Simulation summary

We ran r2SCAN meta-GGA on SrCd3O4 (space group Pm-3m) and found that its energy of mixing ΔE_mix (reference states: CdO and SrO, both in space group Fm3̄m) is 38.61 meV per atom.